Calculated properties

Task: estimate the B3LYP-D4/C-PCM with 12 explicit outer waters result for aqueous [Cu(C2H7NO)(OH)(H2O)2]⁺ (square pyramidal, doublet, ligand bound by 1 alcohol OH and 1 amine N, protonated at coordinated alcohol O; ligand, in any protonation state: ethanolamine).
Answer: d$_{av}$(Cu–N_amine) 2.022 angstrom, mean bond length from Cu to the ligand's alcohol OH 2.042 Å, average Cu–OH bond length 1.925 angstrom, mean Cu–O(water) bond distance 2.221 angstrom, number of H-bonds donated by the solute to the outer waters 6 and number of H-bonds accepted by the solute from the outer waters 4

Q: What does B3LYP-D4/C-PCM with 12 explicit outer waters give for the dication [Cu(C$_3$H$_{10}$N$_2$)(H$_2$O)$_3$]²⁺ in water (square pyramidal, doublet, ligand bound by 2 amine N; ligand, in any protonation state: 1,3-diaminopropane)?
A: The d$_{av}$(Cu–N_amine) is 2.022 angstrom, the mean Cu–O(water) bond distance is 2.116 angstrom, the number of H-bonds donated by the solute to the outer waters is 9 and the number of H-bonds accepted by the solute from the outer waters is 1.

Q: What does B3LYP-D4/C-PCM with 12 explicit outer waters give for aqueous [Cu(C2H4NO2)(H2O)] (T-shaped, singlet, ligand bound by 1 amine N and 1 carboxyl O; ligand, in any protonation state: glycinate)?
A: The d$_{av}$(Cu–N_amine) is 1.954 angstrom, the ⟨r(Cu–O_carboxyl)⟩ is 2.364 angstrom, the mean Cu–O(water) bond distance is 1.934 angstrom, the number of H-bonds donated by the solute to the outer waters is 3 and the number of H-bonds accepted by the solute from the outer waters is 5.

Q: What does B3LYP-D4/C-PCM with 12 explicit outer waters give for aqueous [Cu(C5H8NO2)(H2O)] (T-shaped, singlet, ligand bound by 1 amine N and 1 carboxyl O; ligand, in any protonation state: L-prolinate)?
A: The d$_{av}$(Cu–N_amine) is 1.958 angstrom, the ⟨r(Cu–O_carboxyl)⟩ is 2.312 angstrom, the mean Cu–O(water) bond distance is 1.926 angstrom, the number of H-bonds donated by the solute to the outer waters is 3 and the number of H-bonds accepted by the solute from the outer waters is 4.